Compound & Case & Functional & Remark & Result \\
\hline
the gas-phase reaction SiF3(OCH2CF3) → SiF3 + OCH2CF3 & - & PBE0-D3(BJ) & not checked against measurements & bond dissociation enthalpy at 298 K 491.9 kJ/mol; reaction entropy at 298 K and 1 bar 185 J/(mol K) \\
gas-phase reaction NH2Cl → NH2 + Cl & - & ωB97M(2)//PBE0-D3(BJ) & not checked against measurements & bond dissociation enthalpy at 298 K 255.5 kJ/mol \\
gas-phase reaction GaCl3(NMe3) → GaCl3 + NMe3 & - & PBE0-D3(BJ) & this method missed its lab check & bond dissociation enthalpy at 298 K 156.5 kJ/mol; reaction entropy at 298 K and 1 bar 172 J/(mol K) \\
gas-phase reaction Zr(SiH3)(OMe)3 → Zr(SiH3)(OMe)2 + OMe & - & ωB97M(2)//PBE0-D3(BJ) & not checked against measurements & bond dissociation enthalpy at 298 K 502.2 kJ/mol \\
gas-phase reaction IrCp(vtms)(CO) → IrCp(vtms) + CO & vtms: vinyltrimethylsilane & r2SCAN-D4//PBE0-D3(BJ) & not checked against measurements & bond dissociation enthalpy at 298 K 245.5 kJ/mol \\
the gas-phase reaction GaPhCl2 → GaCl2 + Ph & - & ωB97M(2)//PBE0-D3(BJ) & not checked against measurements & bond dissociation enthalpy at 298 K 368.3 kJ/mol \\
the gas-phase reaction SiF3(NEtMe) → SiF3 + NEtMe & - & ωB97M-V//PBE0-D3(BJ) & not checked against measurements & bond dissociation enthalpy at 298 K 444.8 kJ/mol; Gibbs energy of reaction at 298 K and 1 bar 389 kJ/mol; Gibbs energy of reaction at 500 K and 1 bar 351 kJ/mol; Gibbs energy of reaction at 700 K and 1 bar 313 kJ/mol \\
gas-phase reaction LaCl3(thf) → LaCl3 + THF & thf: tetrahydrofuran & ωB97M(2)//PBE0-D3(BJ) & not checked against measurements & bond dissociation enthalpy at 298 K 131.3 kJ/mol \\
gas-phase reaction ScCl2(OEt) → ScCl2 + OEt & - & r2SCAN-D4//PBE0-D3(BJ) & not checked against measurements & bond dissociation enthalpy at 298 K 471.9 kJ/mol \\
gas-phase reaction Cu(hfac)(C2H4) → Cu(hfac) + C2H4 & hfac: hexafluoroacetylacetonato & CCSD(T)//PBE0-D3(BJ) & - & bond dissociation enthalpy at 298 K 168.7 kJ/mol \\
gas-phase reaction IrF4 → IrF3 + F & - & ωB97M(2)//PBE0-D3(BJ) & not checked against measurements & bond dissociation enthalpy at 298 K 375.8 kJ/mol \\
the gas-phase reaction CuCp(vtms) → CuCp + SiMe3(vinyl) & vtms: vinyltrimethylsilane & PBE0-D3(BJ) & this method missed its lab check & bond dissociation enthalpy at 298 K 193.7 kJ/mol; reaction entropy at 298 K and 1 bar 171 J/(mol K) \\
gas-phase reaction NbOI3 → NbOI2 + I & - & r2SCAN-D4//PBE0-D3(BJ) & not checked against measurements & bond dissociation enthalpy at 298 K 301.6 kJ/mol \\
gas-phase reaction Ge(CF3)4 → Ge(CF3)3 + CF3 & - & PBE0-D3(BJ) & - & bond dissociation enthalpy at 298 K 286.4 kJ/mol; reaction entropy at 298 K and 1 bar 202 J/(mol K) \\
the gas-phase reaction SnCl4(C2H4) → SnCl4 + C2H4 & - & ωB97M(2)//PBE0-D3(BJ) & not checked against measurements; a ligand is only loosely held & bond dissociation enthalpy at 298 K 8.0 kJ/mol \\
the gas-phase reaction Zr(vinyl)4 → Zr(vinyl)3 + vinyl & - & ωB97M-V//PBE0-D3(BJ) in PySCF & not checked against measurements & bond dissociation enthalpy at 298 K 314.4 kJ/mol \\
gas-phase reaction Pb(NEt2)2 → Pb(NEt2) + NEt2 & - & r2SCAN-D4//PBE0-D3(BJ) & not checked against measurements & bond dissociation enthalpy at 298 K 164.8 kJ/mol \\
gas-phase reaction Cr(dmp)3 → Cr(dmp)2 + dmp & dmp: 3-dimethylaminopropyl & PBE0-D3(BJ) & not checked against measurements & bond dissociation enthalpy at 298 K 148.7 kJ/mol; reaction entropy at 298 K and 1 bar 246 J/(mol K) \\
the gas-phase reaction PH2(vinyl) → PH2 + vinyl & - & PBE0-D3(BJ) & not checked against measurements & bond dissociation enthalpy at 298 K 332.3 kJ/mol; reaction entropy at 298 K and 1 bar 166 J/(mol K) \\
the gas-phase reaction ZrCl4(C2H4) → ZrCl4 + C2H4 & - & r2SCAN-D4//PBE0-D3(BJ) & not checked against measurements & bond dissociation enthalpy at 298 K 18.1 kJ/mol \\
gas-phase reaction AlBr3(py) → AlBr3 + pyridine & py: pyridine & CCSD(T)//PBE0-D3(BJ) & - & bond dissociation enthalpy at 298 K 168.1 kJ/mol \\
the gas-phase reaction Pd(iPr-fmd)2 → Pd(iPr-fmd) + iPr-fmd & iPr-fmd: N,N'-diisopropylformamidinato & r2SCAN-D4//PBE0-D3(BJ) & not checked against measurements & bond dissociation enthalpy at 298 K 332.6 kJ/mol \\
gas-phase reaction Sr(nacnac)2 → Sr(nacnac) + nacnac & nacnac: N,N'-dimethyl-2,4-pentanediiminato & ωB97M-V//PBE0-D3(BJ) & not checked against measurements & bond dissociation enthalpy at 298 K 393.6 kJ/mol; Gibbs energy of reaction at 298 K and 1 bar 334 kJ/mol; Gibbs energy of reaction at 500 K and 1 bar 291 kJ/mol; Gibbs energy of reaction at 700 K and 1 bar 248 kJ/mol \\
gas-phase reaction SiF4(OH2) → SiF4 + H2O & - & PBE0-D3(BJ) & not checked against measurements; a ligand is only loosely held & bond dissociation enthalpy at 298 K 10.8 kJ/mol; reaction entropy at 298 K and 1 bar 92 J/(mol K) \\
the gas-phase reaction Zr(CF3)(NMe2)3 → Zr(CF3)(NMe2)2 + NMe2 & - & ωB97M-V//PBE0-D3(BJ) & not checked against measurements; a species has a lower, rearranged form & bond dissociation enthalpy at 298 K 380.5 kJ/mol; Gibbs energy of reaction at 298 K and 1 bar 320 kJ/mol; Gibbs energy of reaction at 500 K and 1 bar 279 kJ/mol; Gibbs energy of reaction at 700 K and 1 bar 238 kJ/mol \\
gas-phase reaction InCl2(OSiH3) → InCl(OSiH3) + Cl & - & CCSD(T)//PBE0-D3(BJ) & not checked against measurements & bond dissociation enthalpy at 298 K 356.0 kJ/mol \\
gas-phase reaction MoF5(SH) → MoF5 + SH & - & ωB97M(2)//PBE0-D3(BJ) & not checked against measurements & bond dissociation enthalpy at 298 K 133.4 kJ/mol \\
the gas-phase reaction BEt → B + Et & - & ωB97M(2)//PBE0-D3(BJ) & not checked against measurements & bond dissociation enthalpy at 298 K 372.0 kJ/mol \\
gas-phase reaction RuF2 → RuF + F & - & r2SCAN-D4//PBE0-D3(BJ) & not checked against measurements; spin-orbit coupling is treated only roughly & bond dissociation enthalpy at 298 K 540.1 kJ/mol \\
gas-phase reaction YCl2I → YCl2 + I & - & CCSD(T)//PBE0-D3(BJ) & not checked against measurements & bond dissociation enthalpy at 298 K 373.1 kJ/mol \\
gas-phase reaction CrBr3 → CrBr2 + Br & - & r2SCAN-D4//PBE0-D3(BJ) & - & bond dissociation enthalpy at 298 K 257.7 kJ/mol \\
gas-phase reaction GeH2Br2 → GeHBr2 + H & - & r2SCAN-D4//PBE0-D3(BJ) & - & bond dissociation enthalpy at 298 K 314.2 kJ/mol \\